compound, symmetry, system, theory, mean density of states in a window of roughly ±0.4 eV centred on E_F [states/eV per atom]
Ca4AuAg2In, R-3m, "Pt_Au center, 1 in 4", r²SCAN+SOC, 0.540